DFT results

Calculations on C6 Hf8 Nb1 in C2/m, no. 12 with HSE (remark: doubtful: it includes the strain energy of another functional's geometry) yield a ΔE_mix vs. R-3m Hf3C2 and R-3m Nb3C2 of 8.372 meV/atom.
Calculations on C1 Hf2 N4 (10-11) in P-3m1, no. 164 (8.5 Å thick layer) with r2SCAN+D3(BJ)-ATM yield a specific surface energy of 1.14 J/m^2.
With MS-B86bl, we obtain for In substituting for Sb in Zr6PtSb2 in P31m (1 in 12) a mean density of states in a window of roughly ±0.4 eV centred on EF of 0.772 states/eV per atom.
Calculations on Cr on the Ni site (Cr_Ni) in a sheet of F6 Ni1 Sn2 (substitution level 1/4) with GGA-PBEsol yield a calculated largest spacing between adjacent energy levels near the Fermi level of 0.952 eV and a calculated gap between the highest occupied and lowest unoccupied levels of 0.000 eV.
With GGA-PBEsol, we obtain for Nb on the Ga site (Nb_Ga) in β-gallium selenide (substitution level 1/16) (remark: doubtful: it includes the strain energy of another functional's geometry) an energy of substitution of 2.27 eV.
With r²SCAN, we obtain for a neutral Ge vacancy (site 3 of 4) in CaGe2 in P-3m1 (36-atom cell, Ge-rich) an E_f of 2.30 eV.
With MACE-MPA-0 (machine-learned potential), we obtain for a neutral vacant Al site (Va_Al) in Al1 Co1 V2 in I4/mmm, no. 139 (32-atom host supercell, chemical potentials taken from the elemental phases) an E_f of 3.31 eV.
With HSE, we obtain for I on the Te site (I_Te) in Cu2 Ge1 Hg1 Se2 Te2 in C2, no. 5 (substitution level 1/8) an energy of substitution of 0.69 eV.
With GGA-PBEsol, we obtain for Al4 Mg5 Zn4 in I4/m, no. 87 a formation energy of -0.03 eV/atom.
With PBEsol+DMFT, we obtain for Co1 Cu1 Sn4 in R-3m, no. 166 a largest screened d-shell local moment in the paramagnetic phase of 0.114 Bohr magnetons, a max. instantaneous d moment of 1.346 Bohr magnetons and a ratio of the quasiparticle effective mass to the band mass of 1.175.
Calculations on a neutral N-on-C antisite (site 2 of 2) in Ti8C3N5 in P-1 (32-atom cell) with r²SCAN yield a mean outward displacement of first-shell atoms from the defect site of 0.008 Å and a max. displacement of host atoms of 0.016 Å.
Calculations on the (101) surface of Ti4GeSi in P4/mcc (5.8 Å film) with r²SCAN yield a workfunction of 3.62 eV.